Computed values

formula  space group  system  functional  result  measured
rhombohedral Mg2Ag2CO  R3m  N_C defect, (0001) biaxial strain ε∥ = -0.8% (ordered-cell indexing), 1 of 4 sublattice sites  PBEsol  lattice constant a 3.186 Å; c 30.78 Å; ⟨d⟩ from the doped site to its 6 NNs 2.469 Å; per-atom volume change ΔV/V0 2.288 %  -
Ga2In4TeSe5  -  freestanding sheet  PBEsol  lattice constant a 3.953 Å; unit-cell edge length b 10.45 Å; average nearest-neighbour interatomic distance 2.580 Å; out-of-plane distance between the outermost atoms 5.433 Å; average nearest-neighbor distance around In (CN = 4) 2.672 Å  -
monoclinic Ge11Si4C  Pm  Va_Ge× defect (site 7 of 11), simulation box of 32 atoms  PBE  mean radial displacement of the defect's first coordination shell (positive outward) 0.291 Å; maximum atomic displacement in the host lattice 0.757 Å  -
face-centered cubic Rh  -  O_i× defect, simulation box of 27 atoms  r²SCAN  mean density of states in a window of roughly ±0.4 eV centred on EF 1.285 states/eV per atom  -
hexagonal Al2CoZr6  P-62m  -  MACE-MPA-0 (machine-learned potential)  ΔHf -0.4 eV atom⁻¹  -
triclinic Mg2H4MoWO10  P1  -  PET-OMAD-S (machine-learned potential)  incompressibility 55 GPa  -
Ga5P3As2  R3m  -  PBE  lattice constant a 3.959 Å; c 48.52 Å  -
AlB3N3P  Cm  (010) surface, 5.6 Å film  PBEsol  electron affinity 3.7 eV  -
GaInSSe  -  Va_S× defect in a sheet, 36-atom host supercell, chemical potentials taken from the elemental phases  PBEsol  E_f 2.1 eV  -
trigonal AlGa2N2As  P3m1  Al_Ga× defect (4-fold site), 24-atom host supercell, chemical potentials taken from the elemental phases  PBEsol  E_f -0.7 eV  -
monoclinic Hf2Al4C5  C2/m  Mo_Hf defect, site fraction 1/6  PBE  mean density of states in a window of roughly ±0.4 eV centred on EF 0.191 states/eV per atom  -
rock salt ZrC  Fm-3m  (001) surface plane, t_film = 7.0 Å  MACE-MPA-0 (machine-learned potential)  surface energy 2.1 J/m^2  ZrC (Fm-3m): mean surface energy 0.9 J/m²